## pristine TiN(100), tricarbonyl(trimethylenemethane)ruthenium adsorbed on a full inhibitor layer of butylsilane (bound by SiH3(nBu) → SiC4H11* + ½ H2; 5.6 per nm²), less one molecule per cell,, 1.78 nm² supercell, gas pressure 10 Pa
transition-state theory on r²SCAN+rVV10 results
remark: not checked against measurements; with estimated vibrations
log10 θ_eq of the intact molecule at 250 °C, neglecting reactions: -9.4

## bare C54 TiSi₂(001) surface, MoCl5 adsorbed on a full inhibitor layer of bis(dimethylamino)dimethylsilane (bound by SiMe2(NMe2)2 → SiC4H12N* + C2H6N*; 1.3 per nm²), 1.57 nm² supercell, gas pressure 10 Pa
transition-state theory on rev-vdW-DF2//r²SCAN+rVV10 results
remark: not checked against measurements; the inhibitors move aside, over an unknown barrier; the slab has a lower form; with estimated vibrations
log10 θ_eq of the intact molecule at 400 °C, neglecting reactions: 0.0

## methyl-terminated amorphous SiO₂ with residual OH (2.8 Si-CH₃ and 1.4 OH per nm²), a model of SiOCH, reaction [C2H3O2]* + Ru(acac)2(CO)2 → [C2H3O2]Ru(acac)2(CO)* + CO (Ru(acac)2(CO)2 = bis(acetylacetonato)dicarbonylruthenium) at a full inhibitor layer of acetic acid (bound by AcOH + OH* → C2H3O2* + H2O; 0.7 per nm²), slab cell with a surface area of 1.45 nm²
HSE06-D3(BJ)//r²SCAN+rVV10 results
remark: not checked against measurements; crowded by its periodic images; one patch of a glass that a learned potential made; the slab may have a lower form
E_TS − E_IS, with the adsorbed state as initial state (IS): 2.82 eV

## Cu2O(100) with 5.6 bridging OH per nm² (a model of copper's native oxide), carrying the product of Ru(C6H6)(chd) → C12H13Ru* + H* (by C-H scission, and then H2O leaves to the gas, taking the surface's OH with it), reaction Ru(chd)(C6H5)* + H2 → Ru(C6H5)(H2)* + chd (with the co-reactant's H-H bond parted), 1.43 nm² supercell, gas pressure 10 Pa
transition-state theory on rev-vdW-DF2//r²SCAN+rVV10 results
remark: not checked against measurements; a higher saddle may lie on the way; a lower path may exist; an unconfirmed saddle; the precursor's own reaction is doubtful; the saddle may be that of another motion; with estimated vibrations
log10(net TOF / s⁻¹) at 150 °C, without competing reactions: -11.0
log10(net TOF / s⁻¹) at 250 °C, without competing reactions: -8.1
log10(net TOF / s⁻¹) at 350 °C, without competing reactions: -6.2
log10(net TOF / s⁻¹) at 450 °C, without competing reactions: -4.7

## bare Ru(0001), reaction [C4H9S]* + TiBr4 → Br* + [C4H9S]TiBr3 at a full inhibitor layer of butanethiol (bound by BuSH → C4H9S* + ½ H2; 5.7 per nm²), less one molecule per cell,, 1.57 nm² cell, gas at 10 Pa
transition-state theory on rev-vdW-DF2//r²SCAN+rVV10 results
remark: not checked against measurements; from a constrained structure, not a true saddle; the products lie above the transition state; the top may be a constrained point on the way into the layer; with estimated vibrations
decadic logarithm of the reaction probability per incident molecule at 400 °C: -6.1

## β-Si₃N₄(0001) surface terminated with 6.0 Si-H and 6.0 NH groups per nm², reaction N-H* + Ru(tmm)(CO)3 → N-Ru(CO)3(tmm·H)* (Ru(tmm)(CO)3 = tricarbonyl(trimethylenemethane)ruthenium), 1.50 nm² supercell, gas pressure 10 Pa
transition-state theory on optB88-vdW//r²SCAN+rVV10 results
remark: r2SCAN+rVV10 missed its lab check on sticking probabilities; with estimated vibrations
log10 of the forward rate constant from the adsorbed state (s⁻¹) at 250 °C: -15.8

## amorphous Si₂N₂O slab bearing NH₂ (1.7 nm⁻²), OH (3.4 nm⁻²) and NH (3.4 nm⁻²), tricarbonyl(2,3-dimethylbutadiene)ruthenium adsorbed, 1.18 nm² supercell, gas pressure 10 Pa
transition-state theory on rev-vdW-DF2//r²SCAN+rVV10 results
remark: not checked against measurements; one patch of a glass that a learned potential made; the slab has a lower form
log10 θ_eq of the intact molecule at 250 °C, neglecting reactions: -8.9

## amorphous HfO2 with 6.7 OH per nm², reaction [C4H10O3Si]H* + Hf(NMe2)4 → [C4H10O3Si]Hf(NMe2)3* + HNMe2 (Hf(NMe2)4 = tetrakis(dimethylamido)hafnium) at a full inhibitor layer of butyltrihydroxysilane (bound by Si(nBu)(OH)3 + OH* → SiC4H11O3* + H2O; 4.2 per nm²), less one molecule per cell,, 1.19 nm² cell, gas at 10 Pa
transition-state theory on r²SCAN+rVV10 results
remark: not checked against measurements; one patch of a glass that a learned potential made; the reference layer relaxed to a lower form; with estimated vibrations
log10(net TOF / s⁻¹) at 150 °C, without competing reactions: 4.0
log10(net TOF / s⁻¹) at 250 °C, without competing reactions: 2.9
log10(net TOF / s⁻¹) at 350 °C, without competing reactions: 1.7